Formula & Symmetry & System & Functional & Remark & Result \\
\hline
Sc5TeSe5 & P-1 & selenium-site chlorine (site 3 of 3), 1/15 substitution & r²SCAN & - & density of states within about 0.4 eV of the Fermi level 0.495 states/eV per atom \\
Sr2AuZn3 & Fmmm & - & PBEsol & - & density of states within about 0.4 eV of the Fermi level 0.612 states/eV per atom \\
Ti2Co3Sn2 & R3m & - & PBEsol & - & density of states within about 0.4 eV of the Fermi level 0.559 states/eV per atom; spin polarisation near the Fermi level 40.58 %; largest spin moment on one atom 0.656 μB \\
BaMg2Au4Zn & R-3m & - & WC & - & density of states within about 0.4 eV of the Fermi level 0.392 states/eV per atom \\
BaMgN4 & C2 & - & LDA & - & density of states within about 0.4 eV of the Fermi level 0.534 states/eV per atom \\
Sn2Pt3S3Se7 & P3m1 & - & mBEEF & - & density of states within about 0.4 eV of the Fermi level 0.103 states/eV per atom \\
Mo2CSi & P-6m2 & - & vdW-DF3-opt2 & - & density of states within about 0.4 eV of the Fermi level 0.493 states/eV per atom \\
AgCu3Al12 & Fmmm & Pd substituting for Cu (next to 4 Ag and 8 Al), 1 in 6 & PBEsol & doubtful: it relaxed to a cell whose proportions differ from the given one's by over 8% & density of states within about 0.4 eV of the Fermi level 0.303 states/eV per atom \\